SrMg2P2O8 (R-3) / SevenNet-0 (machine-learned potential) / elastic stiffness constant C44: 37.64 GPa / VRH Poisson's ratio: 0.228 / longitudinal sound speed in the polycrystalline material: 5.955 km/s / transverse elastic wave velocity in the polycrystal: 3.534 km/s / Debye temperature from elastic constants: 511.5 K
Hf₂Ti₃ZrN₆ (P-3m1) / PET-MAD-S 1.6 (machine-learned potential) / elastic stiffness constant C44: 181.4 GPa / VRH Poisson's ratio: 0.242 / longitudinal sound speed in the polycrystalline material: 6.952 km/s / transverse elastic wave velocity in the polycrystal: 4.054 km/s / Debye temperature from elastic constants: 607.6 K
BaAuZn2 (R3m) / PET-OMAD-S (machine-learned potential) / elastic stiffness constant C44: 9.41 GPa / VRH Poisson's ratio: 0.347 / longitudinal sound speed in the polycrystalline material: 2.968 km/s / transverse elastic wave velocity in the polycrystal: 1.436 km/s / Debye temperature from elastic constants: 166.1 K
PbSc₂RuO₆ (R3) / MACE-MPA-0 (machine-learned potential) / elastic stiffness constant C44: 45.08 GPa / VRH Poisson's ratio: 0.350 / longitudinal sound speed in the polycrystalline material: 5.327 km/s / transverse elastic wave velocity in the polycrystal: 2.558 km/s / Debye temperature from elastic constants: 364.7 K
NbPd (P4/nmm) / DFT-PBEsol / elastic stiffness constant C44: 93.19 GPa / orientationally averaged unscreened plasma frequency: 5.163 eV / in-plane Drude plasma frequency: 5.559 eV / intraband plasma frequency ω_p (E ∥ c): 4.264 eV / mean ρ_0 × λ over crystal directions: 9.622 10⁻¹⁶ Ω m² / basal-plane ρλ: 8.243 10⁻¹⁶ Ω m²
Ti4WV3C4 (R3m) / PET-OMAD-S (machine-learned potential) (remark: doubtful: the cell is unstable against strain in DFT) / elastic stiffness constant C44: 31.68 GPa / VRH Poisson's ratio: 0.406 / longitudinal sound speed in the polycrystalline material: 5.724 km/s / transverse elastic wave velocity in the polycrystal: 2.279 km/s / Debye temperature from elastic constants: 336.3 K
ScPdZnSn (F-43m) / DFT-HSE06 / elastic stiffness constant C44: 47.37 GPa / VRH Poisson's ratio: 0.407
Cd₅OS₄ (I-4m2) / SevenNet-l3i5 (machine-learned potential) / elastic stiffness constant C44: 20.92 GPa / VRH Poisson's ratio: 0.381 / longitudinal sound speed in the polycrystalline material: 4.016 km/s / transverse elastic wave velocity in the polycrystal: 1.761 km/s / Debye temperature from elastic constants: 205.1 K